First-principles data

- C6H12N2Te4 [No. 2]: PBEsol+D3(BJ) atomic volume 12 Å3/atom
- CsTmS2 [R-3m], +2% biaxial strain in the (0001) plane: DFT (PBEsol) atomic volume 28 Å3/atom